Calculated properties

The H_O defect (site 1 of 6) in Bi2S3O12 in C2/c, No. 15 (substituted fraction x = 1/24) was studied in vdW-DF-cx, where its net spin moment of the cell equals 1 μB and its largest spin moment on one atom equals 0.657 μB. Within TASK, a (0001)-oriented intermetallic NbNi3 surface in P6_3/mmc, No. 194 (4.3-Å-thick slab) is found to have a work function of 4.55 eV. Within GGA-PBEsol, the Nb_Ta defect in Ti3TaIn2C2 (titanium tantalum indium carbide) in P3m1, No. 156 (substituted fraction x = 1/4) is found to have a density of states within about 0.4 eV of the Fermi level of 0.375 states/eV per atom. Within RPA@PBEsol, Ni5PdFe2 in I4/mmm (remark: doubtful: it includes the strain energy of another functional's geometry) is found to have a formation energy of -0.12 eV/atom. Within OFR2, a (110)-oriented Ni2Nb2GeSi surface in Pmc2_1, No. 26 (9.8-Å-thick slab) is found to have a density of states within about 0.2 eV of the Fermi level of 0.753 states/eV per atom. Within SCAN, the Ge_Si defect in Bi2Si2O7 in C2/m, No. 12 (substituted fraction x = 1/6) (remark: doubtful: it includes the strain energy of another functional's geometry) is found to have a substitution energy of 3.95 eV. The As_Mn defect in orthorhombic Al6Mn (substituted fraction x = 1/4) was studied in optB88-vdW (remark: doubtful: it includes the strain energy of another functional's geometry), where its substitution energy equals 2.57 eV. a (001)-oriented intermetallic Fe5Al6 surface in Immm, No. 71 (5.9-Å-thick slab) was studied in HSE06 (remark: doubtful), where its work function equals 4.48 eV.